When Zr (0001) grown on TiSi2 (001) [Cmcm], lattice match 3 is calculated with r²SCAN+rVV10, the work of separation W_sep is 3.83 J/m^2, the minimum atom–atom distance between film and substrate is 2.65 Å and the contact potential is -0.163 eV. When HfGeO4 (001)/Ge (111) is calculated with r²SCAN+rVV10 with HSE06 band edges, the VBM of HfGeO4 relative to Ge is -4.15 eV and the CBM of HfGeO4 relative to Ge is 1.42 eV. When ZnCr2O4 (100)/BeO (10-10) is calculated with r²SCAN+rVV10 with HSE06 band edges, the VBM of ZnCr2O4 relative to BeO is 0.690 eV and the CBM of ZnCr2O4 relative to BeO is -4.65 eV. When ThN (100) grown on Au (111) is calculated with r²SCAN+rVV10, the work of separation W_sep is 2.70 J/m^2, the minimum atom–atom distance between film and substrate is 3.07 Å and the contact potential is -2.83 eV. When amorphous La0.8Zr0.2O1.6 on 4H-SiC is calculated with r2SCAN (remark: a learned potential made the glass), the insulator mass density ρ is 6.03 g/cm^3 and the high-frequency dielectric constant of the insulator is 4.28. When Fe (110) grown on AlGaAs2 (100) [zincblende (110)] is calculated with r²SCAN+rVV10, the minimum atom–atom distance between film and substrate is 2.43 Å and the interface dipole is 0.655 eV. We ran r²SCAN+rVV10 on Na (100) grown on TaP (101), lattice match 4 and found that its work of separation W_sep is 1.82 J/m^2, its minimum atom–atom distance between film and substrate is 2.69 Å and its contact potential is -2.91 eV. When AlP (110)/monoclinic Al2O3 (100) is calculated with r²SCAN+rVV10 with HSE06 band edges, the VBM of AlP relative to Al2O3 is 2.60 eV and the CBM of AlP relative to Al2O3 is -1.77 eV.